{"compound": "dissociation of adsorbed Mo((CH3)3CN)2(N(CH3)2)2 into Mo((CH3)3CN)(N(CH3)2)2 and (CH3)3CN, both adsorbed, on molybdenum (110) precovered by 14.3 Zn atoms per square nanometre", "system": "cell cross-section 1.75 nm^2", "method": "harmonic transition-state theory on RPBE//rev-vdW-DF2", "remark": "may be too fast, as any rise to the separated fragments isn't counted", "log10 of the reactive uptake coefficient per gas-surface collision at T = 300 °C": -47.5}
{"compound": "the reaction WCl5* → WCl4* + Cl* on Si-terminated tetragonal WSi2(112) precovered with 5.6 I per nm²", "system": "1.24 nm² cell", "method": "harmonic transition-state theory on rev-vdW-DF2", "remark": "this method missed its lab check on clean surfaces' barriers; the layer has a lower arrangement that the search missed; the surface itself rearranges; the layer rearranges into a higher form than its reference, and a lower one may exist; may include a further rebuilding of the surface; any barrier to entering the layer is left out; may be too fast, as any rise to the separated fragments isn't counted", "log10 γ (reaction probability per gas-phase collision with the surface, no blocking by the layer, 300 °C)": -3.2}
{"compound": "surface reaction (CH3)3CNH2* → CH3C(CH2)(CH3)NH2* + H* over Ir(111) at a Me-amd coverage of 2.5 per nm²", "system": "1.61 nm² cell, Me-amd: N,N'-dimethylacetamidinate", "method": "harmonic transition-state theory on rev-vdW-DF2", "remark": "this method missed its lab check on clean surfaces' barriers; any barrier to entering the layer is left out; may be too fast, as any rise to the separated fragments isn't counted", "log10 γ (reaction probability per gas-phase collision with the surface, no blocking by the layer, 300 °C)": -3.5}
{"compound": "Al–CH3CH(CH2)CH3 bond scission in adsorbed Al(CH3CH(CH2)CH3)2(EtCp) giving Al(CH3CH(CH2)CH3)(EtCp)* + CH3CH(CH2)CH3* on Ni2Al3(10-11) with Al termination", "method": "harmonic transition-state theory on r²SCAN+rVV10//rev-vdW-DF2", "remark": "the same calculation in rev-vdW-DF2 missed its lab check on barriers; the barrier may be too low, as DFT didn't follow the whole path", "log10 of the reactive uptake coefficient per gas-surface collision at T = 300 °C": 0.0}
{"compound": "the reaction Ru(Me-amd)2(CO)2* → Ru(CH3NC(CH3)NCH2)(Me-amd)(CO)2* + H* on Al-terminated RuAl(100)", "system": "Me-amd: N,N'-dimethylacetamidinate", "method": "harmonic transition-state theory on rev-vdW-DF2", "remark": "this method missed its lab check on barriers", "log10 of the reactive uptake coefficient per gas-surface collision at T = 300 °C": -2.7}
{"compound": "H2O(a) → OH(a) + H(a) on Ru(10-15) precovered with 0.6 p-cymene/nm²", "system": "1.69 nm² cell, cymene: p-cymene", "method": "harmonic transition-state theory on optB88-vdW//rev-vdW-DF2", "remark": "the same calculation in rev-vdW-DF2 missed its lab check on clean surfaces' barriers; the search may have missed a lower arrangement of the layer; any barrier to entering the layer is left out", "log10 γ (reaction probability per gas-phase collision with the surface, no blocking by the layer, 300 °C)": -0.3}
{"compound": "reaction Ti(N(CH3)2)2Cl2* → Ti(N(CH3)2)2Cl* + Cl* on Al-terminated Al3Ti(110) precovered with 17.1 H per nm²", "system": "cell cross-section 1.4 nm^2", "method": "harmonic transition-state theory on RPBE//rev-vdW-DF2", "remark": "the barrier may be far too high, as the path may not begin at the reactant's lowest pose; the layer rearranges into a higher form than its reference, and a lower one may exist; the search may have missed a lower arrangement of the layer; any barrier to entering the layer is left out; may be too fast, as any rise to the separated fragments isn't counted", "log10 γ (reaction probability per gas-phase collision with the surface, no blocking by the layer, 300 °C)": -12.0}
{"compound": "the reaction CH3CH(CH3)OH* → CH3CH(CH3)O* + H* on Rh(111) precovered with 1.9 (EtCp) per nm²", "system": "1.57 nm² cell", "method": "harmonic transition-state theory on optB88-vdW//rev-vdW-DF2", "remark": "the same calculation in rev-vdW-DF2 missed its lab check on clean surfaces' barriers; any barrier to entering the layer is left out; may be too fast, as any rise to the separated fragments isn't counted", "log10 γ (reaction probability per gas-phase collision with the surface, no blocking by the layer, 300 °C)": -1.3}
{"compound": "SiH3CH3* → SiH2CH3* + H* on NbSi2(10-12), Si-terminated, 3.9 N(CH3)2 nm⁻² precoverage", "system": "cell cross-section 1.53 nm^2", "method": "harmonic transition-state theory on rev-vdW-DF2", "remark": "this method missed its lab check on clean surfaces' barriers; the layer rearranges into a higher form than its reference, and a lower one may exist; any barrier to entering the layer is left out", "log10 γ (reaction probability per gas-phase collision with the surface, no blocking by the layer, 300 °C)": -3.2}
{"compound": "reaction SiH3N(CH3)2* → N(CH3)2* + SiH3* on Si-terminated TaSi2(10-12) precovered with 3.9 N(CH3)2 per nm²", "system": "cell cross-section 1.53 nm^2", "method": "harmonic transition-state theory on optB88-vdW//rev-vdW-DF2", "remark": "the same calculation in rev-vdW-DF2 missed its lab check on clean surfaces' barriers; the barrier may be far too high, as the path may not begin at the reactant's lowest pose; the layer rearranges into a higher form than its reference, and a lower one may exist; a lower path, on which other bonds change too, may exist; may be too fast, as any rise to the separated fragments isn't counted", "log10 γ (reaction probability per gas-phase collision with the surface, no blocking by the layer, 300 °C)": -13.1}
{"compound": "the reaction SiH3CH3* → SiH2CH3* + H* on Co/Si-terminated CoSi(100) precovered with 2.6 acac per nm²", "system": "1.56 nm² cell, acac: acetylacetonate", "method": "harmonic transition-state theory on rev-vdW-DF2", "remark": "this method missed its lab check on clean surfaces' barriers; any barrier to entering the layer is left out", "log10 γ (reaction probability per gas-phase collision with the surface, no blocking by the layer, 300 °C)": -2.7}
{"compound": "SiH2Cl2* → SiHCl2* + H* on F-precovered, Si-terminated Mo3Si(110) (14.8 F/nm²)", "system": "cell cross-section 1.35 nm^2", "method": "harmonic transition-state theory on rev-vdW-DF2", "remark": "this method missed its lab check on clean surfaces' barriers; the layer has a lower arrangement that the search missed; the surface itself rearranges; counts from the reactant's rearranged layer; may include a further rebuilding of the surface", "log10 γ (reaction probability per gas-phase collision with the surface, no blocking by the layer, 300 °C)": -14.3}
{"compound": "dissociation step Ni(CH2CHCH2)2(ad) → Ni(CH2CHCH2)(ad) + CH2CHCH2(ad) on Al/Ni-terminated NiAl(110) precovered with 22.4 × 10¹⁴ Ni atoms/cm²", "system": "cell cross-section 0.94 nm^2", "method": "harmonic transition-state theory on rev-vdW-DF2", "remark": "this method missed its lab check on clean surfaces' barriers; the barrier may be too high, as the path starts above the reactants' lowest state; the saddle has no imaginary mode on a rigid slab; the surface itself rearranges; the layer rearranges into a higher form than its reference, and a lower one may exist; the saddle is mainly another motion than the bond's breaking; may be too fast, as any rise to the separated fragments isn't counted", "log10 of the reactive uptake coefficient per gas-surface collision at T = 300 °C": 0.0}
{"compound": "the reaction SiH2I2* → SiH2I* + I* on Si-terminated IrSi(011) (axes b < a < c) precovered with 5.1 F per nm²", "system": "1.57 nm² cell", "method": "harmonic transition-state theory on rev-vdW-DF2", "remark": "this method missed its lab check on clean surfaces' barriers; any barrier to entering the layer is left out", "log10 γ (reaction probability per gas-phase collision with the surface, no blocking by the layer, 300 °C)": -2.0}
{"compound": "the reaction SiHCl3* → SiCl3* + H* on Ni/Si-terminated NiSi(111) precovered with 1.3 iPr-amd per nm²", "system": "1.54 nm² cell, iPr-amd: N,N'-diisopropylacetamidinate", "method": "harmonic transition-state theory on RPBE//rev-vdW-DF2", "remark": "the layer rearranges into a higher form than its reference, and a lower one may exist; may be too fast, as any rise to the separated fragments isn't counted", "log10 γ (reaction probability per gas-phase collision with the surface, no blocking by the layer, 300 °C)": -16.7}
{"compound": "the reaction Ti(CH3CH(CH3)O)4* → Ti(CH3CH(CH3)O)3* + CH3CH(CH3)O* on Si-terminated C54-TiSi2(111) precovered with 7.7 Cl per nm²", "system": "1.82 nm² cell", "method": "harmonic transition-state theory on RPBE//rev-vdW-DF2", "remark": "the surface itself rearranges; the layer rearranges into a higher form than its reference, and a lower one may exist; may include a further rebuilding of the surface; any barrier to entering the layer is left out; may be too fast, as any rise to the separated fragments isn't counted", "log10 γ (reaction probability per gas-phase collision with the surface, no blocking by the layer, 300 °C)": -45.4}